DFT results

crystal & functional & remark & harmonic ΔG_ads at 200 °C, 10 Pa [eV] & harmonic ΔG_ads at 300 °C, 10 Pa [eV] & harmonic ΔG_ads at 400 °C, 10 Pa [eV] \\
\hline
CH3CH(CH3)CH(CH3)CH3 adsorbed on Ru(0001) & rev-vdW-DF2 & this method missed its lab check on binding energies & 0.44 & 0.68 & 0.92 \\
CH3CH2CH2CH3 adsorbed on Mo(110) & r2SCAN+rVV10//rev-vdW-DF2 & the same calculation in rev-vdW-DF2 missed its lab check on binding energies & 0.51 & 0.74 & 0.96 \\